First-principles data

At the r²SCAN level, an O atom (bonded to 2 In and 1 Ga; 3.99 Å from the defect) at interstitial H (charge +1; as a hydroxyl; nearest metals Ga at 2.4 Å, In at 2.6 Å, In at 2.6 Å, In at 2.7 Å and In at 2.9 Å) in a-InGaO (In:Ga = 1:1) (remark: such values missed their lab check; a learned potential made the glass) shows a ¹⁷O quadrupolar coupling constant C_Q of 5.44 MHz and a quadrupolar asymmetry of 0.30. At the HISS level, interstitial O near the interface of amorphous Al2O3 on amorphous In3GaZn2O8 (5.0 Å into the amorphous Al2O3 from interface 2, bonded to 2 Al + 1 O at charge 0, bonded to 3 Al at charge -2, Fermi level at the VBM of amorphous In3GaZn2O8, against O2 molecules) (remark: one site in one model; not checked against measurements) shows a formation energy of the defect with charge q = 0 of 0.88 eV. At the transition-state theory on HSE06-D3(BJ)//r2SCAN+rVV10 level, the reaction SiH3CH3(g) + H* → SiH2CH3* + H2(g) (exchange with a surface group; the two bonds swap partners) at a surface Ge atom on H-covered Ge(110) (1.36 nm² cell) (remark: not checked against measurements) shows a decadic logarithm of the rate per available site in 1/s, from the gas phase over the barrier, at 1 Torr and 300 °C of -14.9, a decadic logarithm of the rate per available site in 1/s, from the gas phase over the barrier, at 1 Torr and 400 °C of -12.3, a decadic logarithm of the rate per available site in 1/s, from the gas phase over the barrier, at 1 Torr and 500 °C of -10.3, a log k (base 10, s⁻¹) referenced to the adsorbed state, T = 300 °C of -7.1, a log k (base 10, s⁻¹) referenced to the adsorbed state, T = 400 °C of -4.2 and a log k (base 10, s⁻¹) referenced to the adsorbed state, T = 500 °C of -2.1. According to RPBE on rescaled r2SCAN geometries, one N atom captured by the Ir monovacancy in tetragonal IrO₂ (iridium(IV) oxide) (P4₂/mnm) (remark: not checked against measurements) has a log₁₀ cv for 50% N trapping at 100 °C (cv in vacancies per host atom) of -34.7, a log₁₀ cv for 50% N trapping at 400 °C (cv in vacancies per host atom) of -19.3 and a log₁₀ cv for 50% N trapping at 800 °C (cv in vacancies per host atom) of -12.1. At the RPBE level, diffusion of the interstitial H along the coincidence interface of Si-terminated NiSi2(111) with Ti-terminated TiN(111) (coincidence-site match of 7:12 surface cells, θ = 10.9°, TiN strain -2.8%, -2.8%) (remark: the same calculation in r2SCAN missed its lab check; an idealized interface) shows a migration energy along [-101] of 1.01 eV, a migration energy along [1-21] of 1.01 eV, a lowest-direction migration energy relative to bulk of 0.83 eV and a migration barrier in the easiest direction minus the bulk's, plus the segregation energy of -0.99 eV. At the r2SCAN+rVV10 level, an N atom (bonded to H and 2 C, and to Rh of the surface) of intact adsorbed HNEtMe on clean Rh(111) (adsorption density 1.01 nm⁻²) shows a bond distance R(N–H) of 1.02 angstrom, a d_min(N–C) of 1.47 angstrom, a largest bond length d(N–C) of 1.49 angstrom, a N(adsorbate)-Rh(surface) bond distance of 2.16 angstrom and a height along the surface normal, measured from the adsorbate-free slab's topmost heavy atom of 2.3 angstrom. According to rev-vdW-DF2, CpH adsorbed on Ni-terminated δ-Ni2Si(100) (axes b < a < c) precovered with 15.3 Si per nm² (periodic surface cell of 1.05 square nanometres) has a nearest surface Si distance from adsorbate C of 1.98 angstrom and a longest carbon-carbon bond length in the adsorbate of 1.54 angstrom. At the HSE level, the Zn_Si–Coᵢ complex in Si (elemental silicon) (charge -1, spin 1, about C3v symmetry, nucleus: Si with 4 Si at 2.35 to 2.36 Å, 4.6 Å from the atom with the most spin, mean of 3 alike) shows a net unpaired spin inside the atomic Voronoi polyhedron of 0.007 electrons, a Ns↑ − Ns↓ in the atom's PAW sphere of 0.001 electrons and a spin-up minus spin-down p occupation in the atom's PAW sphere of 0.003 electrons. At the r2SCAN on HSE06 geometries level, Cl on O's site next to Hf on Zr's site in monoclinic ZrO2 (P21/c) (charge 0, spin 1/2, on the O site with 3 Zr at a mean 2.09 Å, about C1 symmetry, nucleus: Zr with 7 O at 2.06 to 2.29 Å, 5.58 Å from the atom with the most spin) shows a net unpaired spin inside the atomic Voronoi polyhedron of 0.006 electrons. According to optB88-vdW//rev-vdW-DF2, CH₂CH₂OH on CH₂CHCHCH₂-precovered Mo(110) (1.8 CH₂CHCHCH₂/nm²) (periodic surface cell of 1.12 square nanometres) (remark: the same calculation in rev-vdW-DF2 missed its lab check on clean surfaces; the layer has a lower arrangement that the search missed) has a formation energy relative to CH₄(g), H₂O(g) and H₂(g) of 1.09 eV and an adsorption energy difference from the bare surface (positive if weaker) of 0.21 eV. According to r²SCAN, N on O's site next to Y on Hf's site in HfO2 (Pca21) (charge 0, at a 3-fold site of O, C1 symmetry) has a N–O bond length at the defect of 1.549 angstrom and a net spin magnetic moment of 0 μB. At the PBEsol on r2SCAN geometries level, solute Pd atoms in tetragonal MoSi₂ (moly disilicide) (I4/mmm) (element-rich limits at μi = μi(pure element) or where a vacancy formation energy reaches zero, other compounds neglected) (remark: the same calculation in r2SCAN missed its lab check; may not be converged with the cell's size; this route is in doubt) shows an equilibrium activation energy for diffusion by the Mo vacancy mechanism, relative to its most stable site (Mo-rich limit) of 10.53 eV, an equilibrium activation energy for diffusion by the Si vacancy mechanism, relative to its most stable site (Mo-rich limit) of 2.53 eV, an equilibrium activation energy for diffusion by the Mo vacancy mechanism, relative to its most stable site (Si-rich limit) of 7.96 eV and an equilibrium activation energy for diffusion by the Si vacancy mechanism, relative to its most stable site (Si-rich limit) of 5.37 eV. At the DD-r2SCAN level, the C_P–Hᵢ complex in InP (indium monophosphide) (most stable configuration of each charge state) shows an Ω_rel at q = 0 of -7.4 Å^3, a formation energy sensitivity to equibiaxial tensile strain in the (001) plane for the defect with charge 0, ∂E_form/∂ε of 30 meV/%, a minimum ∂E_form/∂ε over orientations, uniaxial tension along [110] with lateral relaxation, charge state 0 of -1 meV/% and a strain sensitivity of the defect formation energy under [110] uniaxial tensile stress, signed maximum over orientations (q = 0) of 30 meV/%. At the r²SCAN level, Fᵢ in tetragonal Nb₄N₃ (I4/mmm) (most stable configuration, F on the site of a displaced N atom, 6 Nb and 6 N neighboring F, host N left off lattice positions) (remark: rough, from a coarse k-mesh) shows a relaxation volume of 8.6 Å^3. According to LAK on r2SCAN geometries, a Zn atom (bonded to 5 O; 3.01 Å from the defect) at an O vacancy holding one H (charge -1; as H on metal; the missing O was bonded to 3 In and 2 Zn; nearest metals In at 1.8 Å, Zn at 2.1 Å, In at 2.3 Å, In at 2.8 Å and Zn at 2.9 Å) in a-InZnO (In:Zn = 1:2) (remark: such values missed their lab check; a learned potential made the glass; it may ionize in a larger cell; metals trap two of the electrons, and in HSE06 such forms are almost never as stable as charge +1) has a nuclear quadrupole coupling constant C_Q of ⁶⁷Zn of -9.5 MHz. At the HSE level, Moᵢ in cubic InAl₃P₄ (P-43m) (ordered alloy) (remark: a lower state may be missing; this method missed its lab check on levels) shows a spectral width of the emission at T = 300 K (h⁺ capture, initial q = 0) of 0.25 eV. At the transition-state theory on r2SCAN+rVV10 level, one H2O molecule in BSG oxide with a 4:15 B-to-Si atomic ratio (simulation cell Si₃₀B₈O₇₂) (remark: not checked against measurements; the glass is a bond-switching model; may hold only below about 10^5 Pa; uncertain by an order of magnitude or more; a real film may be far more permeable; in some cells what the saddle joins is unconfirmed, or the barrier is only a lower bound for its path, or a lower path may be missing) shows a base-10 logarithm of the dilute-gas permeability P in mol/(m s Pa) at 25 °C, median across 5 cells of -19.7. At the rev-vdW-DF2 level, an isolated Ag adatom on siloxane-terminated α-quartz SiO₂(0001) (remark: the same calculation in r2SCAN+rVV10 missed its lab check on metal adatoms) shows an adsorption energy referenced to the isolated gas-phase atom (negative if bound) of -0.139 eV. At the HSE06 ΔSCF level, a Si atom (bonded to 3 Si at 2.35 to 2.49 Å; 2.1 Å from the defect's centre; 7.5 Å into the Si0.75Ge0.25 from the other interface) at a Si vacancy (charge 0; 7.6 Å into the Si0.75Ge0.25 from the interface) in a stack of pseudomorphic Si0.75Ge0.25 on Si(001) (remark: atoms' shifts narrowly missed their lab check; one small model of the interface; the frozen core made Si's shifts 12% too large in test molecules) shows a Si 2p core-level shift relative to the mean binding energy inside defect-free Si₀.₇₅Ge₀.₂₅ of -0.03 eV. According to r2SCAN+rVV10//rev-vdW-DF2, the reaction Al(CH3)2Cl* → Al(CH3)Cl* + CH3* on Al/Ir-terminated IrAl(110) precovered with 3.9 Al per nm² (1.02 nm² cell) (remark: the same calculation in rev-vdW-DF2 missed its lab check on clean surfaces' barriers; the saddle is mainly another motion than the bond's breaking; the clean surface's value is doubtful; further bonds break past the saddle) has a ΔΔE_TS (covered − clean, each vs. gas phase) of 0.52 eV. At the HSE06-D3(BJ)//r2SCAN+rVV10 level, the reaction In(tfac)* + F* + Htfac(g) → In(tfac)2* + HF(g) (tfac = trifluoroacetylacetonate) at a top In atom (originally bonded to 6 F) on InF3(01-12) (1.17 nm² cell) (remark: not checked against measurements; a state may be metastable) shows a ΔE of ligand uptake of 0.18 eV. According to r²SCAN, cubic CdTe (cadmium(II) telluride) (F-43m) (equitriaxial tensile stress state) (remark: past the first instability in r2SCAN) has an engineering volume strain εV at a direction-averaged linear strain of 12% of 40.5 %, an engineering volume strain εV at a direction-averaged linear strain of 14% of 48.2 %, an engineering volume strain εV at a direction-averaged linear strain of 16% of 56.1 %, an engineering volume strain εV at a direction-averaged linear strain of 18% of 64.3 % and an engineering volume strain εV at a direction-averaged linear strain of 20% of 72.8 %. At the rev-vdW-DF2 level, formation of cyclo[C(CH₂CH₃)CH₂CH₂CH₂CH₂]* and H* from cyclo[CH(CH₂CH₃)CH₂CH₂CH₂CH₂]* on the CoSi₂(110) facet with Co/Si termination (remark: this method missed its lab check) shows an activation energy from the adsorbed reactant of 1.24 eV and a TS energy vs. gas-phase reactant of 0.56 eV. At the LAK on r2SCAN geometries level, a Zn atom (bonded to 4 O at 1.90 to 2.06 Å) (the highest in coupling of 3 such) in a-InZnO (In:Zn = 1:1) (pristine, quenched model 6) (remark: such values missed their lab check; a learned potential made the glass) shows a nuclear quadrupole coupling constant C_Q of ⁶⁷Zn of 31.0 MHz.